Simulation summary

Au3Ge2 (010) [No. 2] (d_slab = 10.5 Å) was studied in GGA-PBEsol, where its work function φ equals 4.62 eV.
A neutral Ir vacancy (next to 10 Ir and 2 Zn) in Ir7Zn [Fm-3m] (32-atom cell) was studied in HISS, where its electronic density of states near the Fermi level (within about 0.4 eV) equals 0.521 states/eV per atom.
A C-for-N substitution (C_{N}) (next to 5 Hf and 1 Zr) in Hf3Zr2N4 [No. 12] (dopant: C, 25%) was studied in HSE06 hybrid DFT, where its electronic density of states near the Fermi level (within about 0.4 eV) equals 0.307 states/eV per atom.
Within r2SCAN meta-GGA, PdNiAu2Sn6 [No. 14] is found to have a cell volume per atom of 21.9 Å3/atom.
Within WC, a (110)-oriented slab of MgYPdAu (≈12-Å-thick layer) is found to have an electronic density of states near the Fermi level (within about 0.2 eV) of 0.603 states/eV per atom.
Within SOGGA11, Ni2Cu4SnSb7 [Pm] is found to have an electronic density of states near the Fermi level (within about 0.4 eV) of 0.445 states/eV per atom.
Within r2SCAN meta-GGA, an Ag-for-Hg substitution (Ag_{Hg}) in YHg3 [No. 194] (substituted fraction x = 1/18) is found to have an electronic density of states near the Fermi level (within about 0.4 eV) of 0.513 states/eV per atom.
NbMoF6 [No. 123] was studied in GGA-PBEsol (remark: doubtful), where its cell volume per atom equals 16.8 Å3/atom.
Bi substituting for Sn (next to 6 S) in NbSnS3Se [P3m1] (1 in 6) was studied in r2SCAN+rVV10, where its substitution energy E_sub equals 1.64 eV.
Nb2PtGa3 (10-10) [No. 194] (d_slab = 13.4 Å) was studied in r2SCAN+rVV10+SOC, where its electronic density of states near the Fermi level (within about 0.2 eV) equals 0.508 states/eV per atom.
Within GGA-PBEsol, V2CoOs [No. 123] is found to have a cell volume per atom of 12.6 Å3/atom.
La3NiInSbS6 [No. 1] (intermediate pair) was studied in r2SCAN meta-GGA (remark: not the ground state; doubtful: the reference from which the result counts may be unsound), where its energy change ΔE on forming the pair from isolated defects equals -2.447 eV.